Calculated properties

At the RPBE level, a neutral O self-interstitial in Hf4SnGeSi2O16 (P-4m2) (24-atom simulation cell) shows a theoretical widest band gap in the vicinity of the Fermi level of 2.679 eV and a theoretical energy separation between the highest filled and lowest empty states of 2.679 eV.